DFT results

hexagonal Cl2 I1 Li1 (P6_3/mmc, hexagonal) (at 1 GPa) was studied in N12-SX, where its strong-absorption onset (α = 10 μm⁻¹) equals 4.564 eV, its reflectance (589 nm) equals 12.00 %, its refractive index at 589 nm equals 2.060, its extinction coefficient at 589 nm equals 0.003, its refractive index at 193 nm equals 1.045 and its extinction coefficient at 193 nm equals 1.204. rhombohedral potassium bismuth tin oxide KBiSn2O6 (R3, rhombohedral) was studied in HSE06, where its strong-absorption onset (α = 10 μm⁻¹) equals 4.539 eV, its reflectance (589 nm) equals 11.90 %, its refractive index at 589 nm equals 2.053, its extinction coefficient at 589 nm equals 0.000, its refractive index at 193 nm equals 2.223 and its extinction coefficient at 193 nm equals 0.787. triclinic cadmium hafnium tin oxide Cd4Hf3SnO12 (P-1, triclinic) was studied in r²SCAN, where its strong-absorption onset (α = 10 μm⁻¹) equals 4.233 eV, its reflectance (589 nm) equals 13.61 %, its refractive index at 589 nm equals 2.169, its extinction coefficient at 589 nm equals 0.000, its refractive index at 193 nm equals 2.593 and its extinction coefficient at 193 nm equals 1.022. Within r²SCAN, Ba2ZrTiO6 (P4/mmm) is found to have a strong-absorption onset (α = 10 μm⁻¹) of 3.427 eV, a reflectance (589 nm) of 17.01 %, a refractive index at 589 nm of 2.404, an extinction coefficient at 589 nm of 0.000, a refractive index at 193 nm of 2.350 and an extinction coefficient at 193 nm of 1.004. trigonal Hg1 S5 Se1 Zn5 (P3m1, trigonal) (-0.8% uniaxial strain along [0001]) was studied in HSE06, where its strong-absorption onset (α = 10 μm⁻¹) equals 4.081 eV, its reflectance (589 nm) equals 17.90 %, its refractive index at 589 nm equals 2.467, its extinction coefficient at 589 nm equals 0.011, its refractive index at 193 nm equals 2.793 and its extinction coefficient at 193 nm equals 1.304. Within PBEsol, chalcopyrite silver gallium diselenide (I-42d, tetragonal) (+3.38% shear strain between [001] and [110]) is found to have a strong-absorption onset (α = 10 μm⁻¹) of 1.772 eV, a reflectance (589 nm) of 34.91 %, a refractive index at 589 nm of 3.549, a refractive index at 193 nm of 1.845 and an extinction coefficient at 193 nm of 2.098. As measured, unstrained AgGaSe2 (chalcopyrite, I-42d) has a refractive index of 2.8. tetragonal Cd1 Cu2 S4 Si1 (I-42m, tetragonal) was studied in PBEsol, where its strong-absorption onset (α = 10 μm⁻¹) equals 2.371 eV, its reflectance (589 nm) equals 28.09 %, its refractive index at 589 nm equals 3.231, its extinction coefficient at 589 nm equals 0.268, its refractive index at 193 nm equals 2.260 and its extinction coefficient at 193 nm equals 1.817. monoclinic Mg4 S1 Se2 Te1 (C2, monoclinic) was studied in PBEsol, where its strong-absorption onset (α = 10 μm⁻¹) equals 3.678 eV, its reflectance (589 nm) equals 18.56 %, its refractive index at 589 nm equals 2.514, its extinction coefficient at 589 nm equals 0.001, its refractive index at 193 nm equals 2.061 and its extinction coefficient at 193 nm equals 1.801.